Simulation summary

Q: What does HSE06 on r2SCAN geometries give for the recoil ejection of GeCl from the surface of Si0.5Ge0.5(100)-(2×1), with one Cl on each dimer atom (kick along the outward normal to the group GeCl as a whole, which has 3 Ge-Si bonds to the surface and whose Ge lies 2.09 Å below the highest atom, 1.22 nm² cell at 0 K) (remark: not checked against measurements)?
A: The frozen-fragment dissociation energy for loss of neutral GeCl is 5.47 eV.

Task: estimate the PBEsol on r2SCAN geometries result for the recoil ejection of Hf from the surface of monoclinic HfO$_2$(-111) with a hydroxylated surface of 2.3 μ1-OH and 2.3 bridging OH per nm², in which 4.6 OH per nm² were replaced by F (Hf given momentum along the outward surface normal, 5 Hf-O and 2 Hf-F bonds to the rest of the surface, Δz = 1.19 Å below the highest atom, 1.31 nm² cell, 0 K) (remark: not checked against measurements).
Answer: single-point removal energy of neutral Hf with no geometry optimization 25.62 eV

Q: What does r2SCAN+rVV10 on r2SCAN geometries give for the recoil ejection of SiBr from the surface of Si(111) with singly terminated top-layer atoms (2.6 per nm² carrying Br instead of H, any others keeping H) (SiBr group with 3 Si–Si bonds to the solid and its Si at 2.25 Å below the outermost atom, launched as a whole along the outward normal, 1.15 nm² surface cell, T = 0 K) (remark: the same calculation in r2SCAN missed its lab check on differences between elements' cohesive energies)?
A: The frozen-fragment dissociation energy for loss of neutral SiBr is 6.56 eV.

Q: What does r2SCAN+rVV10 on r2SCAN geometries give for the recoil ejection of O from the surface of initially bare Al(111), then modified (added O: 14.5 per nm²) (kick along the outward normal to the O atom, which has 3 O-Al bonds to the surface and is outermost, 0.83 nm² cell at 0 K) (remark: the same calculation in r2SCAN missed its lab check on differences between elements' cohesive energies)?
A: The single-point removal energy of neutral O with no geometry optimization is 8.76 eV.